Calculations on the gas-phase dissociative ionization e⁻ + MnOBr → MnO⁺ + Br + 2 e⁻ with ωB97M-V//ωB97X-D3(BJ) (remark: not checked against measurements; spin-contaminated) yield a thermochemical threshold energy at 0 K of 11.69 eV. Calculations on GaCl3 on α-cristobalite SiO2(101) with 4.9 single silanols per nm² (undissociated, 0.61 molecules/nm²) with r2SCAN+rVV10 yield a shortest bond from adsorbate Ga to surface O of 2.00 Å, a shortest hydrogen bond (O-H···Cl, from the surface's H to the acceptor) of 2.26 Å and a largest change in Ga-Cl bond length on adsorption of 0.059 Å.